First-principles data

polar Pca2₁ HfO2 containing Sc on 6.25% of cation sites together with compensating O-site vacancies on 1.56% of O sites, (111) film with ε_xx = ε_yy = -2% in the film plane, one Hf30Sc2O63 SQS supercell, homogeneous reversal, former spacer layers carrying the polarization afterwards and former polar layers acting as spacers by r2SCAN (remark: the same calculation in r2SCAN+rVV10 missed its lab check; real films switch at far lower fields) → intrinsic coercive field from the maximum slope of the switching path, forward 13.1 MV/cm, theoretical intrinsic coercivity from the steepest slope of the polarization-reversal path, backward 12.2 MV/cm
C (Fd-3m, cubic), S(C)-O(C) complex, charge +1, spin 1/2, about Cs symmetry, nucleus: C with 4 C at 1.50 to 1.56 Å, 1.5 Å from the atom with the most spin by r2SCAN on HSE06 geometries → net spin within the atom's Voronoi cell -0.011 electrons
amorphous indium-gallium oxide (1:2 In:Ga), O atom (neighbours Ga at 1.78 Å (which has 3 O), Ga at 1.88 Å (5 O), Ga at 2.01 Å (5 O); 2.45 Å from the defect) at an O vacancy holding one H (charge +1; as H on metal; the missing O was bonded to 2 Ga; nearest metals Ga at 1.8 Å, Ga at 2.0 Å, Ga at 2.7 Å, In at 3.3 Å and In at 3.6 Å) by LAK ΔSCF on r2SCAN geometries (remark: not checked against measurements; a learned potential made the glass; without the cell's charged background, about 0.2 eV higher per unit of positive charge) → XPS chemical shift ΔE_b of the O 1s level relative to its mean in the defect-free film 0.19 eV
layered hexagonal (held flat) ZnO with Cd on 25% of the cation sites, clamped to the wurtzite phase's (0001) plane at -3% biaxial strain, one quasi-random Zn36Cd12O48 cell by HSE06 on r2SCAN+rVV10 geometries (remark: not checked against measurements) → total energy relative to the wurtzite-structure film 347.5 meV per formula unit
InGaZnO4 (P2/m), Mg on Zn's site next to Zn on Ga's site, with its cations ordered, net spin 1 μB at charge 0 and 0 μB at charge -1 by DD-r2SCAN → (0/−) defect level above the top of the valence band 1.27 eV, (0/−) defect level below the bottom of the conduction band 2.81 eV
H/GaAs(110) with 5.9 H atoms nm⁻² adsorbed on the originally clean surface, removal of one surface atom as GaH3(g), simulation cell with a 1.35 nm² cross-section parallel to the surface by rev-vdW-DF2//r2SCAN+rVV10 (remark: not checked against measurements; an upper bound) → lowest-energy removal cost among the sites examined, any ligands taken off the surface 3.23 eV
O-site F in amorphous Ga-Zn mixed oxide ([Ga]:[Zn] = 2:1), charge: +1, species: fluoride, F neighbors: Ga 1.87 Å, Zn 1.98 Å by r2SCAN (remark: a learned potential made the glass) → highest harmonic LVM wavenumber of the defect in a rigid host 500 cm-1, Bader charge of that F -0.78 e
bare cubic TaN(100), distorted, surface Ta atom (bonded to H and 5 N; 0.6 Å below the adsorbate-free surface's top heavy atom; one of 3 alike) beside reacted SiH3Cl (split into SiH2 (on N and Ta), H (on Ta) and Cl (on Ta)), coverage 0.65 per nm² by PBEsol ΔSCF on r2SCAN+rVV10 geometries (remark: its lab check passed, but had no case like this; the thin slab distorts; the surface is metastable, as it has a lower form; the slab is probably too thin, so it may be 0.4 eV off; its calibration, in a metal, may not carry over; other products may be lower) → BE(Ta 4f7/2) relative to the Fermi edge with single-line experimental calibration 23.55 eV
ordered Hf0.5Zr0.5O2 (Pc, monoclinic), V(O)-W(Hf) complex, polar orthorhombic phase, Hf and Zr in alternate (001) planes, charge 0, spin 1, on the O site with 2 Hf and 2 Zr at a mean 2.19 Å, about C1 symmetry, nucleus: Zr with 7 O at 2.04 to 2.29 Å, 3.46 Å from the atom with the most spin by DD-PBE0 on HSE06 geometries (remark: hardly checked against measurements for such a metal; the isotropic part lacks core polarization) → ⁹¹Zr anisotropic hyperfine coupling constant b (A∥ = a + 2b) -0.33 MHz
bare Ge(100), with buckled dimers (p(2×2)), C atom (bonded to H, 2 C and Co; one of 5 alike) of intact adsorbed CoCp(CO)2, coverage 0.78 per nm² by r2SCAN on r2SCAN+rVV10 geometries (remark: less sure, as electrons probably drifted into a level that the hole pulls down) → q_Bader(C) with the core hole (hole charge included) -1.23 e, adsorbate Bader electron gain in the core-hole state (overstates charge transfer) 0.40
polar orthorhombic (Pca21) Hf0.5Zr0.5O2 with N on 3.12% of the anion sites and compensating vacancies on 1.56% of the O sites, in-plane cell vectors of the polar phase's (111) plane scaled by -2% biaxial strain, own orientation of lowest energy, one special quasi-random Hf16Zr16O61N2 cell by r2SCAN+rVV10 → cell volume per cation 32.94 Å³, mean biaxial stress (tension positive) -7.6 GPa
gaseous P(SMe)3, name: tris(methanethiolato)phosphine by ωB97M-V//ωB97X-D3(BJ) (remark: not checked against measurements) → vertical ionization potential 8.34 eV, adiabatic ionisation potential (AIP) 7.80 eV, AEA 0.11 eV, vertical electron detachment energy of the anion 1.64 eV
the gas-phase silylation W((CH3)3CN)2(N(CH3)2)2 + Si2H6 → W((CH3)3CN)2(N(CH3)2)(SiH3) + SiH3N(CH3)2 by transition-state theory with Eckart tunneling on ωB97M-V//ωB97X-D3(BJ) (remark: not checked against measurements) → log10 of the per-collision reaction probability at 100 °C in the high-pressure limit -19.0, log10 of the per-collision reaction probability at 200 °C in the high-pressure limit -16.6, log10 of the per-collision reaction probability at 300 °C in the high-pressure limit -14.9, log10 of the per-collision reaction probability at 400 °C in the high-pressure limit -13.8
hydroxylated α-Al2O3(0001) surface with 15.3 bridging OH groups per nm², C atom (in C3H8AlO2; bonded to 3 H and C; one of 2 alike) of the adsorbed product of the step O-AlMe(OiPr)* + H2O → O-Al(OH)(OiPr)* + CH4 (earlier: AlMe2(OiPr) monomer binds at O-H and loses Me as CH4), surface coverage 0.73 nm⁻² by r2SCAN ΔSCF on r2SCAN+rVV10 geometries (remark: not checked against measurements; the product may have lower forms) → ΔE_B(C 1s) vs. C bonded to 3 H and C in AlMe2(OiPr)(g) -1.67 eV, initial-state part of the C 1s shift (relative to C bonded to 3 H and C in gaseous AlMe2(OiPr)) -0.80 eV
the reaction SiH3Cl* → SiH3* + Cl* on Co/Si-terminated CoSi(100) precovered with 3.2 Me-amd per nm², 1.56 nm² cell, Me-amd: N,N'-dimethylacetamidinate by r2SCAN+rVV10//rev-vdW-DF2 (remark: the same calculation in rev-vdW-DF2 missed its lab check on clean surfaces' barriers; the layer has a lower arrangement that the search missed; the slab's lower magnetic state isn't used; the clean surface's cell may differ in width) → transition-state destabilization relative to the clean surface, both energies referenced to the gas (positive = less stable) 1.25 eV
amorphous gallium-zinc oxide (1:1 Ga:Zn), O atom (bonded to 2 Ga and 1 Zn; 3.13 Å from the defect) at an O vacancy with one H 2.2 Å away (charge -1; as H on metal; the missing O was bonded to 1 Ga and 3 Zn; the metals nearest to the vacant site are Zn at 1.5 Å, Zn at 1.9 Å, Zn at 2.1 Å, Ga at 2.3 Å and Ga at 3.4 Å) by r2SCAN (remark: such values missed their lab check; a learned potential made the glass; the structure isn't a minimum in HSE06; metals trap two of the electrons) → ¹⁷O quadrupolar coupling constant C_Q 4.89 MHz, electric field gradient asymmetry parameter 0.59
InN(0001) with adsorbed H, reaction H* → H(g) (desorption of a radical) at a surface In atom, fractional H surface coverage 0.75, slab supercell with 1.30 nm² surface area per side by r2SCAN+rVV10 → In–H bond distance prior to dissociation 1.73 angstrom
interstitial H near the interfaces of the HfO2/SiO2/Si(001) structure, within amorphous SiO2, 2.8 Å from interface 3 (second SiO2/HfO2 boundary), bonding to 1 O for Q = +1 and to 1 Si for Q = -1 by r2SCAN (remark: one site in one model; shallow levels aren't counted; includes a wider rearrangement of the stack; its rebonding leaves an atom further out short of a bond) → stable charge state q for E_F = E_V (Si) 1 e, equilibrium defect charge for the Fermi level at E_C of Si -1 e
amorphous indium-zinc oxide (5:1 In:Zn), O atom (bonded to 3 In; 3.54 Å from the defect) at an O vacancy (charge +2; the missing O was bonded to 4 In; nearest metals In at 2.3 Å, In at 2.7 Å, In at 2.7 Å, In at 2.8 Å and In at 3.4 Å) by LAK on r2SCAN geometries (remark: such values missed their lab check; a learned potential made the glass) → ¹⁷O quadrupolar coupling constant C_Q 3.87 MHz
MoS2, recoiling S atom, 2H polytype, bonded to 3 Mo, 150-atom cell at 0 K, at r2SCAN+rVV10's lattice, kicked along [-1 0.24 0.76 0.03], 38° from pointing at a bonded neighbour, on a line that passes 0.9 Å from the S atom 3.0 Å ahead by r2SCAN molecular dynamics (remark: not checked against measurements; from the kinematics of one head-on collision with a free atom) → threshold H ion energy for any lasting displacement damage 152 eV, threshold He ion energy for any lasting displacement damage 45.6 eV, threshold B ion energy for any lasting displacement damage 23.9 eV, threshold F ion energy for any lasting displacement damage 19.3 eV, threshold Ar ion energy for any lasting displacement damage 18.2 eV, threshold As ion energy for any lasting displacement damage 21.4 eV
Rh(111) surface step H2O2(a) → OOH(a) + H(a) (1.9 MeCp/nm² preadsorbed), 1.57 nm² of surface per periodic cell by harmonic transition-state theory on optB88-vdW//rev-vdW-DF2 (remark: the same calculation in rev-vdW-DF2 missed its lab check on clean surfaces' barriers; an adsorbed state may be short-lived) → log10 of the backward rate constant in site⁻¹ s⁻¹ at 300 °C and unit coverages 6.0
4H-SiC, V(C)-P(C) complex, hk configuration on C sites, total magnetic moment 0 μ_B for q = +1 and 1 μ_B for q = 0 by r2SCAN (remark: one charge is never the lowest (negative U); such values missed their lab check) → energy released on relaxing charge state +1 from the equilibrium geometry of charge state 0 to its own 0.65 eV, Huang-Rhys parameter for charge state +1, from the relaxed geometry of charge state 0 17, ħΩ (charge +1, +1/0 configuration coordinate) 34 meV, energy released on relaxing charge state 0 from the equilibrium geometry of charge state +1 to its own 0.52 eV, Huang-Rhys parameter for charge state 0, from the relaxed geometry of charge state +1 16, ħΩ (charge 0, +1/0 configuration coordinate) 28 meV
initially bare Si(100), with buckled dimers (p(2×2)), then modified (added HF: 6.8 per nm²), recoil ejection of F from the surface, kick along the outward normal to the F atom, which has 1 F-Si bond to the surface and is outermost, 1.18 nm² cell at 0 K, one trajectory after a recoil of 7.334 eV by r2SCAN molecular dynamics → polar emission angle of F3Si on clearing the surface 10 degrees, in-plane centre-of-mass kinetic energy of the F3Si group as it comes free 0.01 eV, KE_rot + KE_vib of F3Si as it clears the surface 2.91 eV, slab kinetic energy as F3Si clears the surface 0.18 eV, maximum atomic displacement in the slab as the F3Si clears the surface 0.14 angstrom
rhombohedral Bi2Te3 (R-3m, rhombohedral), Hf(Bi) defect, using elemental reference phases for the atomic chemical potentials by r2SCAN+rVV10 with HSE06 band edges (remark: not checked against measurements) → energy of defect formation with the Fermi level at the gap centre -1.72 eV, most stable charge state with the Fermi level at midgap 1 e
hydroxylated (-111) surface of monoclinic HfO2 with 2.3 terminal OH/nm² and 2.3 bridging OH/nm², band of the Al-O stretch of O bonded to Al and two Hf (mixed with the skeletal bend at Hf bonded to C and six O; one mode per cell) at the reacting site after the step O-H* + AlMe3 → O-AlMe2* + CH4, cell covering 1.3 square nanometres by PBEsol (remark: not checked against measurements; the product may have lower forms) → infrared band strength per cell for out-of-plane polarisation 100 km/mol
bare Ni(111), ordered monolayer of the amine C10H6F17N (R-NH2 → RNH2*, R = 1H,1H,2H,2H-perfluorodecyl), 3.21 molecules per nm², 1 per cell by rev-vdW-DF2 → no. of gauche bonds in tails 0 per cell, ⟨N_bonds⟩ (molecule–surface) 1 per molecule, distance from the adsorbed molecule's N to the surface Ni it is bonded to 2.03 angstrom
diffusion of the N vacancy along the Σ17 (410)[001] symmetric tilt grain boundary in rock-salt TiN by PBEsol (remark: not checked against measurements) → barrier height for diffusive migration along [001] 1.83 eV, barrier height for diffusive migration along [1-40] 2.67 eV, lowest-direction migration energy relative to bulk -1.88 eV, migration barrier in the easiest direction minus the bulk's, plus the segregation energy -1.75 eV
β-Si3N4(0001) slab with 6.0 NH2 and 6.0 NH surface sites per nm², reaction Ta-N-H* + TaCl5 → Ta-N-TaCl4* + HCl (next cycle's ligand exchange; following N-H* + TaCl5 → N-TaCl4* + HCl and then N-TaCl4* + NH3 → N-TaCl3(NH2)* + HCl and then N-TaCl3(NH2)* + NH3 → N-TaCl2(NH2)2* + HCl and then N-TaCl2(NH2)2* + NH3 → N-TaCl(NH2)3* + HCl and then N-TaCl(NH2)3* + NH3 → N-Ta(NH2)4* + HCl; the grafted Ta is bonded to one NH of the surface), calculated in a cell of 1.50 square nanometers by RPBE//r2SCAN+rVV10 (remark: not checked against measurements) → energy of adsorption of the unreacted species (exothermic taken as negative) -0.68 eV, ΔE_rxn (separated reactants → separated products) 0.05 eV, reaction energy at the best site found, after byproduct desorption and relative to the separated reactants -0.15 eV, ΔE (separated reactants → adsorbed products, before desorption) 0.01 eV, volatile by-product desorption energy 0.04 eV
α-cristobalite SiO2(101) with a single-silanol density of 4.9 nm⁻², reaction O-Sn(OMe)3* + H2O → O-Sn(OH)(OMe)2* + MeOH (co-reactant's ligand exchange; following O-H* + Sn(OMe)4 → O-Sn(OMe)3* + MeOH; the grafted Sn is bonded to one O and one OH of the surface), calculated in a cell of 1.63 square nanometers by r2SCAN+rVV10 → saddle-point distance R(H···O) of the bond formed in the reaction 1.23 angstrom, saddle-point distance R(Sn···O) of the bond formed in the reaction 2.17 angstrom, saddle-point distance R(O···H) of the bond broken in the reaction 1.23 angstrom, saddle-point distance R(Sn···O) of the bond broken in the reaction 2.10 angstrom, lower limit on ν_i of the TS imaginary mode 853 cm-1
interstitially incorporated Zr in amorphous Ru80P20, initially placed in the largest voids and relaxed, averaged over sites by r2SCAN (remark: a learned potential made the glass) → Bader charge of Zr at the transition state of the easiest hop 1.62 e, V_B(Zr) at the TS of the lowest-E_a hop 12.5 Å³, magnetic moment on Zr at the transition state for the lowest-energy-barrier hop 0 μ_B, nearest-neighbour distance of Zr at the saddle point of the lowest-barrier hop 2.52 angstrom
shorted parallel-plate capacitor made of (0001)-oriented WZ Al0.86B0.14N and (111)-oriented, niobium-terminated NbN electrodes, single-domain film of 8 cation layers, zigzag-chain ordering of the minority cation, NaCl-type NbN coherently strained to the film by RPBE on r2SCAN+rVV10 geometries (remark: the same calculation in r2SCAN+rVV10 missed its lab check; an electrode reconstructed; an interface reacted; includes any change in the interface's bonding) → n-type SBH difference between polarization states (away from minus toward the electrode) -0.41 eV
5-layer stack of BN in Ab Ca Ac Ba Ab stacking, stacking order: bottom → top, anions: uppercase by rev-vdW-DF2 (remark: not checked against measurements; this method probably binds layers somewhat too strongly) → per-interface interlayer cohesive energy 21.24 meV Å⁻²